Computed values

At the r2SCAN+rVV10 level, the (10-10) surface plane of trigonal Hf6CO (P-31c) shows a surface energy of 2.16 J/m2.

At the r²SCAN level, the (001) surface of MgMn2O4 (I41/amd) shows a surface energy of 0.92 J/m2.

According to r2SCAN+rVV10, the (110) surface of BaZnGeSe4 (Ama2) has a surface energy of 0.37 J/m2.

According to r²SCAN, the (11-24) surface plane of hexagonal MnCuGa (P63/mmc) has a surface energy of 1.39 J/m2.

At the r2SCAN+rVV10 level, the (310) surface plane of orthorhombic Cd2ZnSe2S (Cmc21) shows a surface energy of 0.48 J/m2.

According to r2SCAN+rVV10, the (01-18) surface plane of rhombohedral SrGa2O(BO3)2 (R-3c) has a surface energy of 0.80 J/m2.

At the r2SCAN+rVV10 level, the (010) surface plane of orthorhombic silver thiophosphate (Ag3PS4) (Pmn21) shows a surface energy of 0.32 J/m2.

According to r2SCAN+rVV10, the (311) surface plane of half-Heusler TiPdSn (remark: may be polar) has a surface energy of 1.90 J/m2.

At the r²SCAN level, the (31-2) surface plane of monoclinic Cu8Ge3 (C2/m) shows a surface energy of 0.96 J/m2.

At the r2SCAN+rVV10 level, the (10-17) surface of La2C (R-3m) shows a surface energy of 0.81 J/m2.

According to r²SCAN, the (001) surface plane of tetragonal Ce5Si3 (I4/mcm) has a surface energy of 0.95 J/m2.

At the r2SCAN+rVV10 level, the (010) surface plane of orthorhombic Y4GeTe3 (Cmmm) shows a surface energy of 0.71 J/m2.

At the r²SCAN level, the (10-14) surface plane of rhombohedral Sc4TeS2 (R-3m) shows a surface energy of 0.82 J/m2.

According to r²SCAN, the (001) surface plane of orthorhombic Pt5Zn6 (Immm) has a surface energy of 1.17 J/m2.

At the r²SCAN level, the (101) surface plane of tetragonal CaLaAlO4 (I4mm) shows a surface energy of 1.47 J/m2.

According to r²SCAN, the (10-12) surface plane of hexagonal LaCuSi (P63/mmc) has a surface energy of 1.09 J/m2.

At the r2SCAN+rVV10 level, the (302) surface of PtN2 (Pa-3) (remark: perhaps lowered by a distortion) shows a surface energy of 2.93 J/m2.

According to r²SCAN, the (001) surface plane of monoclinic Rh16Pt7Ge (Cm) has a surface energy of 2.23 J/m2.

According to r²SCAN, the (112) surface of Mg4ThTi5O16 (Cm) has a surface energy of 0.87 J/m2.

At the r²SCAN level, the (332) surface plane of tetragonal TiTe4 (P4/mcc) (remark: perhaps lowered by a distortion) shows a surface energy of 0.22 J/m2.

According to r2SCAN+rVV10, the (110) surface of Ca3MgSe4 (P4/mmm) has a surface energy of 0.50 J/m2.

According to r²SCAN, the (02-21) surface of Hf3MnFe8 (R3m) has a surface energy of 2.61 J/m2.

According to r²SCAN, the (11-23) surface plane of trigonal Ti6ON (P-31c) has a surface energy of 2.22 J/m2.

According to r²SCAN, the (10-1) surface plane of monoclinic Ba7Sr8CrO16 (C2/m) has a surface energy of 0.48 J/m2.